Crystal; System; Method; Remark; Result
TiN(100) (clean surface); "reaction MoO2(acac)2 → C10H13MoO6* + H* (by C-H scission, on the surface's metal atoms; MoO2(acac)2 = bis(acetylacetonato)dioxomolybdenum) at a full inhibitor layer of aniline (bound by aniline → C6H6N* + ½ H2; 4.5 per nm²), less one molecule per cell,, 1.78 nm² cell, gas at 10 Pa"; transition-state theory on optB88-vdW//r2SCAN+rVV10; "not checked against measurements; from a constrained structure, not a true saddle; its electronic state is in doubt; other bonds change too; with estimated vibrations"; log10 k_fwd (k_fwd in s⁻¹, adsorbed reactant) at 250 °C 0.5
amorphous SiO2 with 4.1 OH per nm²; "reaction [C7H5O2]* + MoCl5 → Cl* + [C7H5O2]MoCl4 at a full inhibitor layer of benzoic acid (bound by PhCOOH + OH* → C7H5O2* + H2O; 3.4 per nm²), less one molecule per cell,, 1.45 nm² cell, gas at 10 Pa"; transition-state theory on optB88-vdW//r2SCAN+rVV10; "not checked against measurements; one patch of a glass that a learned potential made; the slab has a lower form; with estimated vibrations"; log10 k_fwd (k_fwd in s⁻¹, adsorbed reactant) at 400 °C -2.9
amorphous HfO2 with 6.7 OH per nm², carrying the product of Mo(cht)(CO)3 → Mo(cht)(CO)2* + CO; reaction Mo(cht)(CO)2* + H2 → Mo(cht)(CO)(H2)* + CO (with further changes of bonds), 1.19 nm² cell, gas at 10 Pa; transition-state theory on rev-vdW-DF2//r2SCAN+rVV10; "not checked against measurements; a higher saddle may lie on the way; a lower path may exist; one patch of a glass that a learned potential made; the precursor's own reaction is doubtful; the reference surface relaxed to a lower form; the surface rearranged as it relaxed; with estimated vibrations"; log10 k_fwd (k_fwd in s⁻¹, adsorbed reactant) at 250 °C -14.3
clean W(110); "reaction HfCp(NMe2)3 → C11H22HfN3* + H* (by C-H scission; HfCp(NMe2)3 = (cyclopentadienyl)tris(dimethylamido)hafnium) at a full inhibitor layer of octylphosphonic acid (bound by OctPO3H2 → PC8H18O3* + ½ H2; 5.4 per nm²), 1.48 nm² cell, gas at 10 Pa"; transition-state theory on optB88-vdW//r2SCAN+rVV10; "not checked against measurements; a surface atom is drawn up, over an unknown barrier; from a constrained structure, not a true saddle; with estimated vibrations"; log10 k_fwd (k_fwd in s⁻¹, adsorbed reactant) at 250 °C -98.4